{"formula": "alpha-Al2O3", "sg": "R-3c", "case": "manganese substituting for aluminum (MnAl), global-minimum configuration found for each charge state", "xc": "DD-r2SCAN", "remark": "the supercell may bias an open shell's anisotropy; not checked against measurements", "algebraically smallest eigenvalue of Pij, the elastic dipole tensor, in the -1 charge state with EF at the valence-band edge (positive if the crystal expands) [eV]": 6.4, "intermediate principal value of the elastic dipole tensor (positive = expansive) for charge state -1, Fermi level at the VBM [eV]": 18.5, "maximum principal elastic dipole, charge -1, EF − E_VBM = 0 (positive for expansion) [eV]": 18.5}